DFT results

[PBE0-D3(BJ)//ωB97X-D3(BJ)] capture of a free electron by vapor-phase RhO(OH) with dissociation to RhO⁻ + OH (remark: not checked against measurements): thermochemical threshold at 0 K = 1.72 eV
[r2SCAN-D4//ωB97X-D3(BJ)] formation of the TiCl(NH2)⁺/Cl⁻ ion pair in electron collisions with free TiCl2(NH2) molecules (remark: not checked against measurements): thermochemical threshold at 0 K = 8.51 eV
[CCSD(T)//ωB97X-D3(BJ)] the gas-phase dissociative electron attachment e⁻ + Sn(vinyl)2 → Sn(vinyl) + C2H3⁻ (remark: not checked against measurements): thermochemical threshold at 0 K = 2.15 eV
[PBE0-D3(BJ)//ωB97X-D3(BJ)] gas-phase dissociative electron attachment e⁻ + iBu → iPr⁻ + CH2, parent molecule: isobutyl radical (remark: not checked against measurements): thermochemical threshold at 0 K = 4.42 eV